Calculations on (1-ethyl-1,4-cyclohexadiene)(ethylbenzene)ruthenium adsorbed on a full inhibitor layer of acetic acid (bound by AcOH → C2H3O2* + ½ H2; 5.6 per nm²), less one molecule per cell, on clean (100)-oriented TiN surface (A = 1.78 nm² per cell) with r2SCAN+rVV10 yield a shortest hydrogen–titanium distance, from the molecule to the surface of 3.02 Å, a h(Ru) of the precursor above the uppermost heavy atom of the unperturbed layer of 1.7 Å and a net molecular charge in the adsorbed state (Bader partitioning) of 0.01 e.